{"formula": "Al substituting for Ti at the Σ3 (112)[1-10] symmetric tilt grain boundary in rock-salt TiN", "case": "ground-state solute position, one solute per 0.88 nm² of boundary", "xc": "r2SCAN meta-GGA", "distance between the aluminum solute and its closest nitrogen neighbor [Å]": 1.94, "distance between the aluminum solute and its closest titanium neighbor [Å]": 2.47, "Al solute charge from Bader analysis [e]": 2.29, "atomic volume of the Al solute (Voronoi) [Å^3]": 9.8}